Calculated properties

We ran ωB97M-V//ωB97X-D3(BJ) on the gas-phase addition WO2Cl2 + GeH4 → W(GeH3O)(OH)Cl2 (remark: not checked against measurements; strong spin-orbit coupling is left out) and found that its H(TS) − H(separated reactants) at 298 K on the singlet (S = 0) surface is 220.5 kJ/mol. When the gas-phase protolysis SiBr4 + PH3 → PH2SiBr3 + HBr is calculated with r2SCAN-D4//ωB97X-D3(BJ) (remark: the same calculation in ωB97M-V missed its lab check on activation energies), the H(TS) − H(separated reactants) at 298 K on the singlet (S = 0) surface is 125.1 kJ/mol. We ran ωB97M-V//ωB97X-D3(BJ) on the gas-phase silylation VCl4 + SiHCl3 → V(SiCl3)Cl3 + HCl (remark: not checked against measurements; spin-contaminated) and found that its activation enthalpy at 298 K relative to the separated reactants on the doublet surface is 175.6 kJ/mol. When the gas-phase protolysis SiHF3 + H2 → SiH2F2 + HF is calculated with CCSD(T)//ωB97X-D3(BJ) (remark: the same calculation in ωB97M-V missed its lab check on activation energies), the H(TS) − H(separated reactants) at 298 K on the singlet (S = 0) surface is 269.2 kJ/mol. We ran PW6B95-D3(BJ)//ωB97X-D3(BJ) on Ti(CH3)Cl3 + CH3CH(CH3)OH → Ti(CH3CH(CH3)O)(CH3)Cl2 + HCl (protonolysis, gas phase) (remark: the same calculation in ωB97M-V missed its lab check on activation energies) and found that its H(TS) − H(separated reactants) at 298 K on the singlet (S = 0) surface is 11.0 kJ/mol. When the silylation channel of the gas-phase WBr5 + SiHCl3 reaction leading to W(SiCl3)Br4 + HBr is calculated with ωB97M-V//ωB97X-D3(BJ) (remark: not checked against measurements; strong spin-orbit coupling is left out), the activation enthalpy at 298 K relative to the separated reactants on the doublet surface is 126.8 kJ/mol. We ran PW6B95-D3(BJ)//ωB97X-D3(BJ) on the gas-phase abstraction Ta((CH3)3CN)(N(CH3)2)3 + CH3 → Ta((CH3)3CN)(CH3NCH2)(N(CH3)2)2 + CH4 (remark: the same calculation in ωB97M-V missed its lab check on activation energies) and found that its activation enthalpy at 298 K relative to the separated reactants on the doublet surface is 22.0 kJ/mol. When the gas-phase protolysis Pt(CH3O)(CH3)2Cp + CH3OH → Pt(CH3O)2(CH3)Cp + CH4 is calculated with r2SCAN-D4//ωB97X-D3(BJ) (remark: the same calculation in ωB97M-V missed its lab check on activation energies; part of the path wasn't followed, so the barrier may be higher), the H(TS) − H(separated reactants) at 298 K on the singlet (S = 0) surface is 126.2 kJ/mol. We ran ωB97M-V//ωB97X-D3(BJ) on the gas-phase abstraction Rh(Me-amd)(CO)2 + Cl → Rh(CH3NC(CH2)NCH3)(CO)2 + HCl (Me-amd: N,N'-dimethylacetamidinate) (remark: this method missed its lab check on activation energies) and found that its activation enthalpy at 298 K relative to the separated reactants on the doublet surface is -21.5 kJ/mol. When the gas-phase reaction of CpMo(CO)2(allyl) with SiH2Cl2 to give CpMo(CO)2H and SiHCl2CH2CHCH2 is calculated with ωB97M-V//ωB97X-D3(BJ) (remark: not checked against measurements; part of the path wasn't followed, so the barrier may be higher), the H(TS) − H(separated reactants) at 298 K on the singlet (S = 0) surface is 135.0 kJ/mol.